Calculated properties

HSE06 on r²SCAN geometries predicts that an O atom (bonded to 2 In, 1 Ga and 1 Zn; 3.94 Å from the defect) at an O vacancy holding one H (charge -1; as H on metal; the missing O was bonded to 2 In, 1 Ga and 1 Zn; nearest metals Ga at 1.9 Å, Zn at 2.1 Å, In at 2.2 Å, In at 2.4 Å and In at 3.6 Å) in amorphous oxide with a metal composition of In:Ga:Zn = 3:2:1 (remark: such values missed their lab check; a learned potential made the glass; it may ionize in a larger cell; metals trap two of the electrons, and in HSE06 such forms are almost never as stable as charge +1) has a quadrupole coupling C_Q of ¹⁷O of -4.42 MHz.
LAK on r²SCAN geometries predicts that an O atom (bonded to 1 In and 3 Zn; 3.21 Å from the defect) at an O vacancy (charge 0; the missing O was bonded to 4 Zn; nearest metals Zn at 1.6 Å, Zn at 1.7 Å, Zn at 1.8 Å, Zn at 2.5 Å and In at 3.0 Å) in indium zinc oxide (amorphous, 1 In per 5 Zn) (remark: such values missed their lab check; a learned potential made the glass; it may ionize in a larger cell) has a quadrupole coupling C_Q of ¹⁷O of 1.96 MHz.
LAK on r²SCAN geometries predicts that an O atom (bonded to 3 In; 2.84 Å from the defect) at an O vacancy (charge 0; the missing O was bonded to 4 In; nearest metals In at 1.9 Å, In at 2.3 Å, In at 2.6 Å, In at 2.6 Å and In at 2.8 Å) in amorphous oxide with a metal composition of In:Ga:Zn = 3:1:1 (remark: such values missed their lab check; a learned potential made the glass; it may ionize in a larger cell) has a quadrupole coupling C_Q of ¹⁷O of 5.17 MHz.
r2SCAN predicts that an O atom (bonded to 2 In and 1 Ga; 3.83 Å from the defect) at an O vacancy (charge +2; the missing O was bonded to 1 In and 2 Ga; nearest metals Ga at 2.2 Å, Ga at 2.4 Å, Ga at 2.8 Å, Ga at 2.8 Å and In at 2.9 Å) in indium gallium oxide (amorphous, 1 In per 5 Ga) (remark: such values missed their lab check; a learned potential made the glass) has a quadrupole coupling C_Q of ¹⁷O of 5.17 MHz and a field-gradient asymmetry η of 0.34.
LAK on r²SCAN geometries predicts that an O atom (bonded to 3 Ga; 3.95 Å from the defect) at interstitial H (charge +1; as a hydroxyl; nearest metals Ga at 2.4 Å, Zn at 2.5 Å, Ga at 3.0 Å, Ga at 3.1 Å and Ga at 3.2 Å) in gallium zinc oxide (amorphous, 5 Ga per 1 Zn) (remark: such values missed their lab check; a learned potential made the glass) has a quadrupole coupling C_Q of ¹⁷O of 4.99 MHz.
r²SCAN with semicore states predicts that an O atom (bonded to 3 In at 2.04 to 2.28 Å) in amorphous In-Zn oxide (In:Zn = 5:1) (defect-free, quenched sample 6) (remark: such values missed their lab check; a learned potential made the glass) has a quadrupole coupling C_Q of ¹⁷O of 4.92 MHz.
LAK on r²SCAN geometries predicts that an O atom (bonded to 1 In and 2 Ga; 2.68 Å from the defect) at an O vacancy (charge +2; the missing O was bonded to 2 In and 1 Ga; nearest metals In at 2.1 Å, In at 2.4 Å, Ga at 2.8 Å, Ga at 3.1 Å and Zn at 3.3 Å) in amorphous oxide with a metal composition of In:Ga:Zn = 2:3:1 (remark: such values missed their lab check; a learned potential made the glass; includes a lasting rearrangement of the glass) has a quadrupole coupling C_Q of ¹⁷O of 6.12 MHz.
r2SCAN predicts that an O atom (bonded to 2 In and 3 Zn; 3.58 Å from the defect) at interstitial H (charge +1; as a hydroxyl; nearest metals Zn at 2.5 Å, Zn at 2.5 Å, Zn at 2.7 Å, Zn at 2.7 Å and In at 2.8 Å) in indium zinc oxide (amorphous, 1 In per 2 Zn) (remark: such values missed their lab check; a learned potential made the glass) has a quadrupole coupling C_Q of ¹⁷O of 3.07 MHz and a field-gradient asymmetry η of 0.33.
r2SCAN predicts that an O atom (bonded to 1 In and 2 Ga; 2.91 Å from the defect) at an O vacancy (charge 0; the missing O was bonded to 3 Ga; nearest metals Ga at 1.6 Å, Ga at 1.7 Å, Ga at 2.3 Å, Ga at 2.9 Å and Ga at 3.1 Å) in indium gallium oxide (amorphous, 1 In per 2 Ga) (remark: such values missed their lab check; a learned potential made the glass) has a quadrupole coupling C_Q of ¹⁷O of 5.90 MHz and a field-gradient asymmetry η of 0.83.
r²SCAN with semicore states gives an O atom (bonded to 2 Ga and 1 Zn at 1.84 to 1.93 Å) in gallium zinc oxide (amorphous, 2 Ga per 1 Zn) (defect-free, quenched sample 4) (remark: such values missed their lab check; a learned potential made the glass) a quadrupole coupling C_Q of ¹⁷O of 5.56 MHz.
HSE06 on r²SCAN geometries predicts that an O atom (neighbours Zn at 1.97 Å (which has 4 O), In at 2.02 Å (5 O), Zn at 2.04 Å (5 O); 3.74 Å from the defect) at an O vacancy (charge 0; the missing O was bonded to 1 In and 3 Zn; nearest metals Zn at 1.9 Å, In at 2.2 Å, Zn at 2.3 Å, Zn at 2.3 Å and In at 3.3 Å) in indium zinc oxide (amorphous, 2 In per 1 Zn) (remark: such values missed their lab check; a learned potential made the glass; includes a lasting rearrangement of the glass) has a quadrupole coupling C_Q of ¹⁷O of 5.39 MHz and a field-gradient asymmetry η of 0.47.
r2SCAN predicts that an O atom (bonded to 2 Ga and 2 Zn; to 2 Ga and 1 Zn without the defect; 3.15 Å from the defect) at an O vacancy holding two H (charge +2; as one H on metal and a hydroxyl; the missing O was bonded to 2 Ga and 1 Zn; nearest metals Ga at 1.9 Å, Ga at 1.9 Å, Ga at 3.5 Å, Zn at 3.8 Å and Ga at 3.8 Å) in gallium zinc oxide (amorphous, 1 Ga per 1 Zn) (remark: such values missed their lab check; a learned potential made the glass; includes a lasting rearrangement of the glass) has a quadrupole coupling C_Q of ¹⁷O of 4.58 MHz and a field-gradient asymmetry η of 0.24.
r²SCAN with semicore states gives an O atom (bonded to 3 In and 1 Zn at 2.05 to 2.40 Å) in amorphous oxide with a metal composition of In:Ga:Zn = 10:1:1 (defect-free, quenched sample 6) (remark: such values missed their lab check; a learned potential made the glass) a quadrupole coupling C_Q of ¹⁷O of -2.56 MHz.
r²SCAN with semicore states gives an O atom (bonded to 3 Ga at 1.83 to 2.18 Å) in amorphous Ga2O3 (defect-free, quenched sample 8) (remark: such values missed their lab check; a learned potential made the glass) a quadrupole coupling C_Q of ¹⁷O of 5.97 MHz.
r2SCAN gives an O atom (bonded to 2 In and 1 Ga; 2.87 Å from the defect) (the lower in coupling of 2 such) at interstitial H (charge -1; as H on metal; nearest metals Ga at 1.6 Å, In at 2.1 Å, In at 2.6 Å, In at 3.2 Å and In at 3.5 Å) in amorphous In-Ga oxide (In:Ga = 2:1) (remark: such values missed their lab check; a learned potential made the glass; usually not the lowest form at this charge) a quadrupole coupling C_Q of ¹⁷O of 4.46 MHz and a field-gradient asymmetry η of 0.62.
LAK on r²SCAN geometries predicts that an O atom (neighbours Ga at 1.96 Å (which has 5 O), In at 2.15 Å (5 O), In at 2.21 Å (4 O), In at 2.31 Å (6 O); 2.65 Å from the defect) at an O vacancy holding one H (charge +1; as H on metal; the missing O was bonded to 2 In and 1 Ga; nearest metals Ga at 1.7 Å, In at 2.2 Å, In at 2.3 Å, In at 3.6 Å and In at 3.7 Å) in amorphous In-Ga oxide (In:Ga = 1:1) (remark: such values missed their lab check; a learned potential made the glass) has a quadrupole coupling C_Q of ¹⁷O of -2.57 MHz and a field-gradient asymmetry η of 0.74.
HSE06 on r²SCAN geometries predicts that an O atom (bonded to 2 In and 2 Zn; 3.38 Å from the defect) at an O vacancy (charge +2; the missing O was bonded to 3 In and 1 Ga; nearest metals In at 2.0 Å, In at 2.2 Å, Ga at 2.4 Å, In at 2.8 Å and Zn at 3.6 Å) in amorphous InGaZnO4 of low density (4.75 g/cm³) (remark: such values missed their lab check; a learned potential made the glass; includes a lasting rearrangement of the glass) has a quadrupole coupling C_Q of ¹⁷O of 3.76 MHz.
r2SCAN predicts that an O atom (bonded to 1 In and 3 Zn; 3.43 Å from the defect) at an O vacancy holding one H (charge +1; as H on metal; the missing O was bonded to 1 In and 3 Zn; nearest metals Zn at 1.8 Å, Zn at 2.0 Å, In at 2.4 Å, Zn at 2.5 Å and Zn at 3.0 Å) in indium zinc oxide (amorphous, 1 In per 3 Zn) (remark: such values missed their lab check; a learned potential made the glass) has a quadrupole coupling C_Q of ¹⁷O of 3.33 MHz and a field-gradient asymmetry η of 0.87.
HSE06 on r²SCAN geometries gives an O atom (bonded to 3 In and 1 Zn; to 2 In and 1 Zn without the defect; 3.60 Å from the defect) at an O vacancy holding two H (charge +2; as one H on metal and a hydroxyl; the missing O was bonded to 4 In; nearest metals In at 2.1 Å, In at 2.3 Å, In at 2.5 Å, In at 2.6 Å and Ga at 3.3 Å) in amorphous oxide with a metal composition of In:Ga:Zn = 4:1:1 (remark: such values missed their lab check; a learned potential made the glass) a quadrupole coupling C_Q of ¹⁷O of 3.80 MHz.
HSE06 on r²SCAN geometries gives an O atom (bonded to 3 In and 1 Ga; 2.73 Å from the defect) at an O vacancy (charge +2; the missing O was bonded to 3 In and 1 Ga; nearest metals In at 2.2 Å, Ga at 2.2 Å, In at 2.3 Å, In at 2.5 Å and In at 3.3 Å) in indium gallium oxide (amorphous, 3 In per 1 Ga) (remark: such values missed their lab check; a learned potential made the glass; the structure isn't a minimum in HSE06) a quadrupole coupling C_Q of ¹⁷O of 2.24 MHz.
r²SCAN with semicore states gives an O atom (bonded to 2 In and 1 Ga at 1.90 to 2.17 Å) in amorphous oxide with a metal composition of In:Ga:Zn = 1:2:1 (defect-free, quenched sample 7) (remark: such values missed their lab check; a learned potential made the glass) a quadrupole coupling C_Q of ¹⁷O of 4.98 MHz.
HSE06 on r²SCAN geometries gives an O atom (bonded to 1 Ga and 2 Zn; 3.13 Å from the defect) at an O vacancy (charge 0; the missing O was bonded to 1 Ga and 2 Zn; nearest metals Zn at 1.3 Å, Ga at 1.6 Å, Zn at 2.2 Å, Zn at 3.4 Å and Ga at 3.4 Å) in gallium zinc oxide (amorphous, 1 Ga per 2 Zn) (remark: such values missed their lab check; a learned potential made the glass) a quadrupole coupling C_Q of ¹⁷O of 4.82 MHz.
r²SCAN with semicore states gives an O atom (bonded to 2 Ga and 1 Zn at 1.85 to 2.12 Å) in amorphous oxide with a metal composition of In:Ga:Zn = 1:3:6 (defect-free, quenched sample 8) (remark: such values missed their lab check; a learned potential made the glass) a quadrupole coupling C_Q of ¹⁷O of 4.40 MHz.
r2SCAN predicts that an O atom (bonded to 2 In and 2 Zn; 3.74 Å from the defect) at interstitial H (charge -1; as a hydroxyl; nearest metals Zn at 2.4 Å, Ga at 2.5 Å, Ga at 2.5 Å, Ga at 2.6 Å and Zn at 3.3 Å) in amorphous oxide with a metal composition of In:Ga:Zn = 2:1:3 (remark: such values missed their lab check; a learned potential made the glass; metals trap two of the electrons, and in HSE06 such forms are almost never as stable as charge +1; includes a lasting rearrangement of the glass) has a quadrupole coupling C_Q of ¹⁷O of -3.47 MHz and a field-gradient asymmetry η of 0.50.